Simulation summary

With DFT (PBE), we obtain for ordered Sr₀.₅Ca₀.₅TiO₃ (I4̄2m, No. 121) (remark: doubtful: the cell and its end members may not have kept one structure) a mixing enthalpy with respect to I4/mcm SrTiO₃ and I4/mcm CaTiO₃ of 6.383 meV atom⁻¹.